Mg₃In (P6₃/mmc, no. 194) by r2SCAN+rVV10 => volume per atom 22 Å³/atom